Simulation summary

monticellite (CaMgSiO4) (space group Pnma)
functional: G0W0 from r2SCAN, before the exciton
calculated Eg (G0W0, no excitonic correction): 8.05 eV

half-Heusler lithium zinc antimonide
functional: G0W0 from r2SCAN, before the exciton
calculated Eg (G0W0, no excitonic correction): 1.54 eV